Q: What does the Bethe-Salpeter equation for an X-ray absorption spectrum (on r2SCAN's bands) give for CNBr in #59?
A: The X-ray absorption cross section at the first maximum of the nitrogen K edge from the Bethe–Salpeter equation is 10.214 Mb.